First-principles data

formula, space group, system, method, result
calcium zinc tungsten oxide Ca2ZnWO6, "I4/m, No. 87", -, HSE06, formation energy -2.47 eV per atom
BaCuO2Br, Cmcm, -, r²SCANh, magnetic moment 0.00 μB per atom
CeNiSi2, Cmcm, -, r2SCAN, largest atomic moment 0.64 μB; magnetisation 0.00 T; size of the spin polarisation at Fermi level 0.0 %; lead of parallel spins over the best other order -14 meV per magnetic atom
actinium nickel manganese oxide Ac2NiMnO6, "P4/mmm, No. 123", -, r²SCAN+U, volume 12.1 Å³ per atom
La2Rh3Ir3B4, P6/mmm, -, r2SCAN, formation energy -0.72 eV per atom
Sc(CN2)Cl, "Cmmm, No. 65", -, HSE06, calculated least direct gap 3.69 eV
TbMgCu intermetallic, "P-62m, No. 189", -, PBE, density 6.33 g/cm³; states at Fermi level 0.84 per eV per atom
La2AuIn intermetallic, "P4/mmm, No. 123", -, r2SCAN, density 8.49 g/cm³; cohesive energy 4.15 eV/atom; states at Fermi level 0.83 per eV per atom
B82-Zr2Al, P63/mmc, compare: elements, BEEF-vdW, formation energy in BEEF-vdW -0.363 eV per atom; spread of the formation energy over BEEF-vdW's ensemble 0.015 eV per atom
cesium rhodium niobium oxide CsRh2NbO6, "C2/m, No. 12", -, "a learned potential, on a structure that the potential relaxed and DFT didn't", "volume by a learned potential, on a structure that it relaxed and DFT didn't 16.70 Å³ per atom; formation energy by a learned potential, on a structure that it relaxed and DFT didn't -1.721 eV per atom; energy above rivals by a learned potential, on a structure that it relaxed and DFT didn't 80 meV per atom"
AuInTe2, I-42m, -, r²SCAN+rVV10, volume 33.4 Å³ per atom
sodium metabismuthate (NaBiO3), "Pnma, No. 62", -, r2SCAN, formation energy -1.24 eV per atom